Calculations on IrLa<sub>4</sub>AsTe<sub>2</sub> (space group No. 10) with r2SCAN+rVV10 yield a formation enthalpy of -1.57 eV per atom.
Calculations on SnMnKI<sub>5</sub> (space group No. 15) with r2SCAN+U+rVV10 yield a formation enthalpy of -0.88 eV per atom.